DFT results

When indium at the lead position (In_Pb) (site 1 of 2) in monoclinic ordered PbW₀.₅Mo₀.₅O₄ (space group #5) (1 out of 4) is calculated with DFT (r2SCAN), the net spin moment of the cell is 1 μB and the largest spin moment on one atom is 0.444 μB. When the (110) facet of tetragonal ordered Sn₀.₅Ge₀.₅Te (space group #123) (film thickness 6.1 Å) is calculated with DFT (r2SCAN), the calculated smallest direct gap is 0.476 eV. We ran MACE-MPA-0 (machine-learned potential) on orthorhombic Pd₃Pt₃Ga₂ (space group #69) and found that its elastic Debye temperature is 267.6 K. We ran DFT (PBEsol) on YScAl4N6 (space group Pm) and found that its mean electron effective mass is 0.33 electron masses. We ran DFT (PBE) on the (110) facet of cubic CoCu₂ (space group #225) (film thickness 5.9 Å) and found that its surface energy is 1.12 J/m². When lautite (CuAsS) (space group Pnma) is calculated with DFT (PBEsol), the density of states within about 0.4 eV of the Fermi level is 0.087 states/eV per atom. When K substituting for Rb in Cs3RbF4 (space group Pm-3m) (1 in 4) is calculated with HSEsol, the calculated widest gap near the Fermi level is 7.083 eV and the calculated gap between filled and empty levels is 7.083 eV. We ran DFT (PBE) on B8 aluminium arsenide (remark: doubtful: it includes the strain energy of another functional's geometry) and found that its formation energy is -0.24 eV per atom. As measured, AlAs (F-43m) has a formation enthalpy of -27.8 kcal/mol (298 K). When a (010) film of Ga2Se3 (about 12 Å thick) is calculated with PBE0@PBE, the ionization potential is 6.42 eV. When the (010) facet of orthorhombic Ta₃CN₂ (space group #38) (film thickness 18.5 Å) is calculated with DFT (PBEsol), the work function is 4.50 eV. We ran AM05 on the (100) facet of tetragonal CCOC (Ca₂CuO₂Cl₂) (space group #139) (film thickness 3.8 Å) and found that its density of states within about 0.2 eV of the Fermi level is 0.180 states/eV per atom. We ran DFT (PBE) on monoclinic InScO₃ (space group #12) and found that its calculated smallest direct gap is 2.992 eV. We ran DFT (PBEsol) on Se substituting for As (site 2 of 4) in Ga5As4Sb (space group Cm) (1 in 12) (remark: doubtful: it includes the strain energy of another functional's geometry) and found that its substitution energy is 0.15 eV. When the (112̄0) facet of trigonal ordered In₀.₅Al₀.₅As₀.₅Sb₀.₅ (space group #156) (film thickness 8.6 Å) is calculated with DFT (r2SCAN), the electron affinity is 3.81 eV. We ran DFT-LDA on a sheet of AlGaTe2 and found that its ionization potential is 5.18 eV. When lead at the tin position (Pb_Sn) in hexagonal Mn₃Sn (space group #194) (dopant: Pb, 16.7%) is calculated with DFT (PBEsol), the density of states within about 0.4 eV of the Fermi level is 1.102 states/eV per atom, the spin polarisation near the Fermi level is 29.14 %, the net spin moment of the cell is 29.83 μB and the largest spin moment on one atom is 1.691 μB.